Calculated properties

We ran PW91 on BaMoS3 (space group P63/mmc) (+1.6% biaxial strain in the (11-20) plane) and found that its net magnetization is 0.26 μB per atom. We ran SCAN on InSbPAs (space group Pmm2) (remark: doubtful: it includes the strain energy of another functional's geometry) and found that its formation energy from the elements is 0.00 eV/atom. We ran rev-vdW-DF2 on WTiSe2Te2 (space group P-6m2) and found that its density of states within about 0.2 eV of the Fermi energy is 0.471 states/eV per atom. When Ba2Hf2P3Br3 (space group P-6m2) is calculated with PBEsol, the formation energy from the elements is -1.26 eV/atom.